Computed values

HSE06 ΔSCF on r2SCAN geometries run on zinc-blende GaP (space group F-43m), Pt on Ga's site, charge -3, atom: P with 1 Pt at 2.30 Å and 3 Ga at 2.30 to 2.31 Å, 2.3 Å from the defect (remark: such values missed their lab check, which had only other elements; one k-point can split like atoms by about 0.3 eV) finished: core-level P 2p binding-energy shift (relative to the perfect crystal) = -1.22 eV